First-principles data

(Sc, Mo) co-doped monoclinic ZrO2 (P21/c) with 6.25% Sc and 3.12% Mo on the cation sites, relaxed lattice parameters and positions (zero stress), one Zr29Sc2MoO64 SQS, no configurational averaging
functional: DFT-HSE06
remark: not checked against measurements
shortest edge of the pseudocubic cell: 5.140 Å
middle edge of the pseudocubic cell: 5.185 Å
longest edge of the pseudocubic cell: 5.322 Å

α-quartz SiO2 (space group P3221), Mg on Si's site next to N on O's site, charge -1, spin 1, about C1 symmetry, nucleus: Si with 3 O at 1.60 Å and 1 N at 1.76 Å, 1.76 Å from the atom with the most spin
functional: PBEsol on HSE06 geometries
net spin on the atom (in its Voronoi cell): 0.024 electrons